Computed values

2H-tungsten diselenide, nitrogen–phosphorus defect pair (N_{Se}–P_{Se}), 2H polytype, at the measured lattice, charge 0, C1 symmetry, local vibrational mode: the highest of 7 by GGA-PBEsol → wave number within the harmonic approximation 608 1/cm